LDA gives TiV2Cr (P4/mmm, No. 123) a density of states within about 0.2 eV of the Fermi level of 1.592 states/eV per atom and a mean Fermi velocity of 2.820 10⁵ m/s.
r2SCAN predicts that PdTl2 (I4/mcm, No. 140) has a density of states within about 0.2 eV of the Fermi level of 0.401 states/eV per atom.
MGGAC predicts that Ti5Ru4Al (P4/mmm) has a density of states within about 0.2 eV of the Fermi level of 0.458 states/eV per atom.
PBEsol+D3(BJ) predicts that a sheet of AsP (P2/m) (3 layers) has a density of states within about 0.2 eV of the Fermi level of 0.190 states/eV per atom.
HSE06 predicts that the (110) surface of TaNb6Ru7 (C2/m) (8.5 Å film) has a density of states within about 0.2 eV of the Fermi level of 0.486 states/eV per atom.
optB86b-vdW gives the (110) surface of AuAgSb (F-43m) (9.1 Å film) (remark: doubtful) a density of states within about 0.2 eV of the Fermi level of 0.417 states/eV per atom.
vdW-DF3-opt1 predicts that La4CoTe2 (I4/mmm, No. 139) has a density of states within about 0.2 eV of the Fermi level of 0.808 states/eV per atom.
optB88-vdW gives the TaRh3(0001) surface (P6_3/mmc, No. 194) (d_slab = 6.6 Å) a density of states within about 0.2 eV of the Fermi level of 1.069 states/eV per atom.
r2SCAN gives the (100) surface of BaAg3Sb2 (C2/m) (7.9 Å film) a density of states within about 0.2 eV of the Fermi level of 0.197 states/eV per atom.
r2SCAN predicts that the MnFe2Ni2(0001) surface (R-3m, No. 166) (d_slab = 12.0 Å) has a density of states within about 0.2 eV of the Fermi level of 0.785 states/eV per atom, a spin polarisation near the Fermi level of -64.15 % and a largest spin moment on one atom of 3.760 μB.
SOGGA predicts that the Sr5Ca2(100) surface (C2/c, No. 15) (d_slab = 9.1 Å) (remark: doubtful) has a density of states within about 0.2 eV of the Fermi level of 1.552 states/eV per atom.
PBEsol gives the Zr3FeCu(100) surface (C2/m, No. 12) (d_slab = 7.8 Å) a density of states within about 0.2 eV of the Fermi level of 1.126 states/eV per atom.
r²SCAN+rVV10 gives the CoPt2(001) surface (I4_1/amd, No. 141) (d_slab = 17.2 Å) a density of states within about 0.2 eV of the Fermi level of 0.814 states/eV per atom, a spin polarisation near the Fermi level of -40.84 % and a largest spin moment on one atom of 2.316 μB.
PBEsol gives a (110)-cut slab of Y8RuCu2 (≈10-Å-thick layer with the outermost Y substituted by Lu, indices in the ordered crystal's lattice basis) a density of states within about 0.2 eV of the Fermi level of 1.172 states/eV per atom, a spin polarisation near the Fermi level of -0.56 % and a largest spin moment on one atom of 0.054 μB.
PBEsol predicts that the CaPtSiGe2(100) surface (I4mm, No. 107) (d_slab = 8.7 Å) (remark: doubtful) has a density of states within about 0.2 eV of the Fermi level of 0.381 states/eV per atom.
r2SCAN gives the La3GeS2(001) surface (Immm, No. 71) (d_slab = 18.8 Å) a density of states within about 0.2 eV of the Fermi level of 0.352 states/eV per atom.